Simulation summary

Crystal, Symmetry, System, Functional, Remark, Result, experimental value
NaBiH6, R-3, "neutral Bi-on-Na antisite, under -1.5% of biaxial strain in the (0001) plane, 32-atom cell, from the pure elements", DFT-r2SCAN, doubtful: it includes the strain energy of another functional's geometry, E_f 1.03 eV, -
Zn2TeSe, P-4m2, -, PBE0@PBE, -, calculated energy gap 2.47 eV, "ZnSe0.5Te0.5 (alloy, F-43m): band gap = 2.3 eV"
tetragonal BaPbO3, -, -, SevenNet-l3i5 (machine-learned potential), -, formation energy from the elements -1.70 eV atom⁻¹, -
ordered Ga0.5Al0.5Sb, "Pmc2_1, No. 26", "(010) slab, thickness t = 7.6 Å", GLLB-SC, -, calculated energy gap 1.32 eV, -